DFT results

[TASK] F at an O vacancy near the interface of SiO2 with relaxed Si0.5Ge0.5(001), 0.0 Å into the amorphous SiO2 from interface 1 (remark: one site in one model; shallow levels aren't counted; its depth differs with its charge): equilibrium charge state with EF = E_VBM of Si0.5Ge0.5 = 1 e, thermodynamically stable charge state at EF = E_CBM in Si0.5Ge0.5 = -1 e